{"formula": "thermal ALD of Ni2Al3 on Al-terminated Ni2Al3(10-11) from Ni(tmeda)Cl2, then Al(CH3)2Cl, then H2", "case": "doses: 10 Pa for 2 s then 100 Pa for 10 s then 100 Pa for 10 s, with 5 s purges, tmeda: tetramethylethylenediamine", "xc": "a mean-field microkinetic model on r2SCAN+rVV10//rev-vdW-DF2 (worse than guessing on published processes)", "remark": "this model missed its lab check; the precursor already loosens a ligand as it lands; the model has no sink for the precursor's carbon, so any that stays limits growth; the precursor may be bound too weakly, as this method favours another spin; no growth of Ni2Al3, with solid C favoured; that may be false, as this functional puts deposition too far uphill", "net Al growth per cycle at 100 °C [atoms/nm²]": 0.00, "net Ni growth per cycle at 100 °C [atoms/nm²]": 0.027, "net Al growth per cycle at 200 °C [atoms/nm²]": 0.077, "net Ni growth per cycle at 200 °C [atoms/nm²]": 0.076}